| compound | space group | system | theory | remark | result |
|---|---|---|---|---|---|
| α-cristobalite SiO2(101) with 4.9 F per nm² | - | etch step (*O)SiF3 + H(g) → *O• + SiHF3(g) (H• breaking the last Si-O back bond, from the Si side; once the site has reacted with 2 HF), 1.63 nm² cell | RPBE//r²SCAN+rVV10 | r2SCAN+rVV10 missed its lab check on barriers; semilocal DFT tends to lower or remove radicals' barriers | barrier height measured from the adsorbed state 1.73 eV; transition-state energy relative to the separated reactants 1.76 eV; ETS − E_products(ads) 0.55 eV; maximum energy climb along the path through desorption, from any state to a later one 1.76 eV |
| wurtzite ZnO with Cd on 25% of the cation sites | - | (0001) film at -2% biaxial strain, one quasi-random Zn36Cd12O48 cell, single domain | DFT (r2SCAN) | not checked against measurements | stiffness coefficient C11 186 GPa; stiffness coefficient C12 125 GPa; stiffness coefficient C13 116 GPa; stiffness coefficient C33 222 GPa; stiffness coefficient C44 27 GPa |
| Mo(111) surface reaction C2(ad) → 2 C(ad) | - | - | harmonic transition-state theory on rev-vdW-DF2 | this method missed its lab check on barriers | log10(kf/s⁻¹) at 200 °C -8.8; log10(kf/s⁻¹) at 300 °C -5.0; log10(kf/s⁻¹) at 400 °C -2.3; log10(k_rev/s⁻¹) at 300 °C, per site at unit coverages 1.6 |
| amorphous Si3N4, surface groups: 4.3 NH2/nm² + 4.3 NH/nm² | - | reaction N-H* + Hf(NMe2)4 → N-Hf(NMe2)3* + HNMe2 (Hf(NMe2)4 = tetrakis(dimethylamido)hafnium) at a full inhibitor layer of butyltrihydroxysilane (bound by Si(nBu)(OH)3 + NH2* → SiC4H11O3* + NH3; 3.4 per nm²), at a gas pressure of 10 Pa, in a 1.16 nm² simulation cell | transition-state theory on HSE06-D3(BJ)//r²SCAN+rVV10 | not checked against measurements; from a constrained structure, not a true saddle; its edge-sharing tetrahedra may be unusually reactive; one patch of a glass that a learned potential made; the final products' energy is unknown; the slab has a lower form; with estimated vibrations | log10 of the net rate per site in s⁻¹ at 150 °C, ignoring competing reactions -82.9; log10 of the net rate per site in s⁻¹ at 250 °C, ignoring competing reactions -68.3; log10 of the net rate per site in s⁻¹ at 350 °C, ignoring competing reactions -58.4 |
| InGaZnO4 (amorphous, low density, 5.24 g/cm³) | - | O atom (bonded to 2 In and 2 Zn; 3.71 Å from the defect) at interstitial H (charge -1; as a hydroxyl; nearest metals Zn at 2.7 Å, In at 2.8 Å, Ga at 2.8 Å, In at 3.0 Å and Zn at 3.1 Å) | DFT (r2SCAN) | not checked against measurements; a learned potential made the glass; metals trap two of the electrons, and in HSE06 such forms are almost never as stable as charge +1; includes a lasting rearrangement of the glass; without the cell's charged background, about 0.2 eV higher per unit of positive charge; with the core hole its sign may differ | initial-state O 1s core-level shift (CLS) from the mean O binding energy in the defect-free film -0.50 eV; defect-induced initial-state shift in the O 1s binding energy of the same atom 0.11 eV |
| gaseous GaF2(PMe3) | - | name: difluoro(trimethylphosphine)gallium | ωB97M-V//ωB97X-D3(BJ) | not checked against measurements | AIE 6.17 eV |
| the gas-phase reaction Te(NEt2)2 + NH3 → Te(NH2)(NEt2) + HNEt2 | - | - | CCSD(T)//PBE0-D3(BJ) | not checked against measurements | ΔrH(298 K) 12.4 kJ/mol |
| Pca2₁ ZrO2 with Sc on 9.38% and V on 9.38% of the cation sites | - | zero external stress, one Zr26Sc3V3O64 SQS supercell, one domain, index 1 for the long axis and 3 for the polar axis, pointing along P relative to fluorite | DFT (r2SCAN) | not checked against measurements | stiffness coefficient C11 272 GPa; stiffness coefficient C22 337 GPa; stiffness coefficient C33 351 GPa; stiffness coefficient C23 118 GPa; stiffness coefficient C13 74 GPa; stiffness coefficient C12 97 GPa |
| electron-attachment-induced cleavage of vapor-phase GeCl2I2 into neutral GeCl2I and the atomic iodine anion | - | - | B2GP-PLYP-D3(BJ)//ωB97X-D3(BJ) | not checked against measurements | thermochemical threshold at 0 K -0.44 eV |
| gas-phase ion-pair formation e⁻ + SiCl3(dmp) → SiCl2(dmp)⁺ + Cl⁻ + e⁻ | - | dmp: 3-dimethylaminopropyl | ωB97M-V//ωB97X-D3(BJ) | not checked against measurements | thermochemical threshold at 0 K 5.47 eV |
| gaseous SnH2I2 | - | name: dihydridodiiodotin | binary-encounter-Bethe (BEB) theory on Hartree-Fock orbitals with an ωB97M-V threshold | not checked against measurements | electron-impact total ionization cross section (TICS) at 70 eV 14.7 Å²; electron-impact total ionization cross section (TICS) at 100 eV 13.3 Å²; electron-impact total ionization cross section (TICS) at 200 eV 9.55 Å²; electron-impact total ionization cross section (TICS) at 500 eV 5.18 Å²; electron-impact total ionization cross section (TICS) at 1000 eV 3.04 Å² |
| ring fragment cyclo[C(C(C)(CH3))CHCHC(C)CHCH] adsorbed on the Ru(10-11) facet | - | - | optB88-vdW//rev-vdW-DF2 | the same calculation in rev-vdW-DF2 missed its lab check | E_form using CH4 gas and H2 gas as references 8.11 eV |
| 4H-SiC | P63mc | point defect Ni(Si), 4H polytype, charge -1, spin 3/2, on the hexagonal site of Si, about C3v symmetry, nucleus: C with 4 Si at 1.88 to 1.90 Å, 4.77 Å from the atom with the most spin, mean of 3 alike | hybrid DFT (HSE06) | - | A_iso(¹³C) 2.44 MHz; dipolar part of the ¹³C hyperfine interaction, (A∥ − A_iso)/2 0.49 MHz; Voronoi spin population of the atom 0.011 electrons; l = 0 projected spin population in the atom's PAW sphere 0.001 electrons; l = 1 component of the spin population in the atom's PAW sphere 0.005 electrons |
| C at the Rh(111)‖3C-SiC(111) coincidence interface, SiC being Si-terminated | - | most stable interstitial configuration, interfacial area of 0.75 nm² per solute, 4:3 surface-cell matching, rotated 30°, strains of 0.7% and 0.7% applied to SiC | DFT (r2SCAN) | not checked against measurements; an idealized interface, with no sites tried inside the SiC | energy of the segregated solute minus that of the solute on an interstitial site in bulk Rh -0.39 eV |
| zinc-blende AlP | - | point defect W(Al), defect density 1e20 cm-3, +1 charge state, 2 unpaired spins, electron-phonon scattering not included | PBEsol (partly with r²SCAN force constants) + T-matrix and Boltzmann transport | the same calculation in r2SCAN missed its lab check on dopants that give free carriers; the defect's scattering is probably a little low; leaves out scattering by the defect's spin or reorientation | thermal conductivity (lattice part, 200 K) 40.7 W/(m K); thermal conductivity (lattice part, 400 K) 24.7 W/(m K); thermal conductivity (lattice part, 600 K) 17.8 W/(m K) |
| reaction Al(N(CH3)2)* + H* → Al* + HN(CH3)2* on Al-terminated Al3Ti(110) | - | - | rev-vdW-DF2 | the saddle is only one stage's, and another may be higher; DFT didn't follow the whole path | d(Al–N) at the transition state for the bond being cleaved 1.90 Å; length of the forming N-H bond in the transition state 1.46 Å; ν‡ (magnitude of the imaginary frequency, fixed slab) 1256 cm^-1; net Bader charge of the adsorbate at the transition state -0.30 e; ZPE correction to the forward barrier -0.06 eV |